DFT results

Calculations on an In atom (bonded to 5 O; 3.07 Å from the defect) at an O vacancy holding two H (charge +2; as one H on metal and a hydroxyl; the missing O was bonded to 1 In, 1 Ga and 2 Zn; nearest metals Ga at 1.8 Å, Zn at 2.1 Å, In at 2.3 Å, Zn at 2.5 Å and Zn at 3.3 Å) in a-InGaZnO4 model prepared by cooling at 270 K/ps with LAK on r2SCAN geometries (remark: such values missed their lab check, which had only other elements; a learned potential made the glass) yield a ¹¹⁵In quadrupolar coupling constant C_Q of -134 MHz.